Calculated properties

Task: estimate the DFT-r2SCAN result for Hf on Y's site next to interstitial H in cubic Y2O3 [Ia-3] (charge 0, on the Y site with 6 O at 2.28 Å).
Answer: Bader charge of one Y atom 3.4 Å from the defect center 2.20 e, Bader charge of one O atom 3.6 Å from the defect center -1.44 e, Bader charge of one O atom 3.8 Å from the defect center -1.45 e, Bader charge of one O atom 4.1 Å from the defect center -1.45 e, Bader charge of one O atom 4.2 Å from the defect center -1.44 e and Bader charge of one Y atom 4.4 Å from the defect center 2.20 e